DFT results

BaErF5 in C2/c, no. 15 by r2SCAN → distance to the next valence band 0.03 eV
YbFe4Al8 in I4/mmm, no. 139 by r2SCAN → states at Fermi level with spin-orbit coupling 0.68 per eV per atom
Y6AuTe3S2 in C2/m, no. 12 by r2SCAN+rVV10 → interband ε2 (0.5 eV) 33, interband ε2 (0.75 eV) 31, interband ε2 (1 eV) 26, interband ε2 (1.25 eV) 17, interband ε2 (1.5 eV) 11, interband ε2 (2 eV) 7.5
SrGeN2 in I-42d, no. 122 by r2SCAN → elastic constant (C11) 277 GPa, elastic constant (C12) 73.8 GPa, elastic constant (C13) 86.9 GPa, elastic constant (C33) 121 GPa, elastic constant (C44) 78.8 GPa, elastic constant (C66) 39.3 GPa
BaCeO2Cl in P4mm, no. 99 by r2SCAN+U → formation energy -3.31 eV/atom
SrPdCuSn2 in I-4m2, no. 119 by r2SCAN → theoretical band gap with spin-orbit coupling 0.00 eV
C12H16N6Zn in Fddd by r2SCAN+rVV10 → hole mass (along c) 7.4 m_e, hole mass (along a) 12 m_e, hole mass (along b) 16 m_e
In4Ga5Sn in P4/nmm by r2SCAN → mean Bader charge (In) 0.11 e, mean Bader charge (Ga) -0.12 e, mean Bader charge (Sn) 0.18 e